Calculated properties

With scalar-relativistic Hartree-Fock, we obtain for the Ar–Ca pair (neutral atoms, isolated) (zero of energy at infinitely separated atoms, lowest electronic state obtained) (remark: not checked against measurements) an interatomic potential at 3 Å of 0.453 eV, an interatomic potential at 3.25 Å of 0.317 eV, an interatomic potential at 3.5 Å of 0.219 eV, an interatomic potential at 3.75 Å of 0.148 eV and an interatomic potential at 4 Å of 0.098 eV.
With scalar-relativistic LDA, we obtain for the Co–As pair (neutral atoms, isolated) (zero of energy at infinitely separated atoms, lowest electronic state obtained) (remark: not checked against measurements) an interatomic potential at 1.2 Å of 32.36 eV, an interatomic potential at 1.3 Å of 17.93 eV, an interatomic potential at 1.4 Å of 9.002 eV, an interatomic potential at 1.5 Å of 3.461 eV, an interatomic potential at 1.6 Å of 0.079 eV and an interatomic potential at 1.8 Å of -2.971 eV.